delafossite CuGaO2 in R-3m, Cr substituting for Cu, 14.3% Cr | PBEsol | computed gap between filled and empty levels: 0.000 eV
indium gallium aluminum antimonide (InGaAl4Sb6) in P1, neutral vacant antimony site (Va_Sb) (site 5 of 6), 24-atom cell | HSE06 | computed gap between filled and empty levels: 0.000 eV
ditantalum pentoxide (Ta2O5) in Pmmn, substitutional manganese impurity at the tantalum site (Mn_Ta), 25% Mn | LDA+U | computed gap between filled and empty levels: 0.000 eV
Sn3GeSi8 in P3m1, neutral vacant tin site (Va_Sn) (next to 3 Ge and 1 Sn), 48-atom cell | HSE06 (remark: doubtful: a hybrid seldom loses a moment, so this one has probably kept a false state from its start) | computed gap between filled and empty levels: 0.000 eV | net spin moment of the cell: 0.000 μB | largest spin moment on one atom: 0.000 μB
Sn8Si7C in Cm, neutral interstitial hydrogen atom (H_i), 48-atom cell | HSE06 | computed gap between filled and empty levels: 0.000 eV
LaPd6In intermetallic in P4/mmm | LDA | computed gap between filled and empty levels: 0.000 eV
Hg7Se2Te5 in P1 | HSE06 | computed gap between filled and empty levels: 0.015 eV
WGeAs in C2/m | HSE06 | computed gap between filled and empty levels: 0.000 eV
hafnium nickel arsenide (Hf3Ni4As4) in Fmm2, neutral vacant hafnium site (Va_Hf) (site 1 of 2), 33-atom cell | B1WC (remark: doubtful: a hybrid seldom loses a moment, so this one has probably kept a false state from its start) | computed gap between filled and empty levels: 0.000 eV | net spin moment of the cell: 0.000 μB | largest spin moment on one atom: 0.002 μB
Mn2HfWO8 in Cmmm | optB88-vdW (remark: not the ground state) | computed gap between filled and empty levels: 0.000 eV
CdHg5STe5 in Cm, neutral tellurium antisite on the mercury site (Te_Hg) (site 2 of 5), 36-atom cell | r²SCAN+D3(BJ)-ATM | computed gap between filled and empty levels: 0.172 eV
arsenic(II) sulfide (AsS) in P2_12_12_1, substitutional phosphorus impurity at the sulfur site (P_S) (site 1 of 2), 1 in 16 | LDA | computed gap between filled and empty levels: 0.222 eV